Computed values

Compound  Case  Functional  Remark  Adlayer penetration energy, referenced to the gas-phase molecule [eV]
AlH(CH3)2 at Al-terminated TiAl(110) (γ phase) precovered by 7.3 Br per nm²  in-plane cell area 1.37 nm²  optB88-vdW//rev-vdW-DF2  the layer has a lower arrangement that the search missed; may include a further rebuilding of the surface; a rough estimate, and no saddle  0.14
Mo((CH3)3CN)2(N(CH3)2)2 adsorbed on Si-terminated tetragonal MoSi2(112) precovered with 4.8 CH3 per nm²  in-plane cell area 1.65 nm²  rev-vdW-DF2  a rough estimate, and no saddle; the path's top lies elsewhere  2.96